First-principles data

beta-magnesium molybdate (space group C2/m) was studied in r²SCAN, where its self-trapping energy E_ST for electrons equals 0.89 eV, its self-trapped electron level depth equals 2.02 eV and its Mo-site electron polaron level below the conduction band edge equals 2.02 eV. Within r2SCAN+D4, CuI4Y (space group C2/m) is found to have a net spin moment of 0.00 Bohr magnetons per atom. Mg11V10O21 (space group P-3m1) was studied in r²SCAN, where its formation energy from the elements equals -2.61 eV per atom. Within r²SCAN, sodium orthotantalate (space group Pmn21) is found to have a net spin moment of 0.00 Bohr magnetons per atom.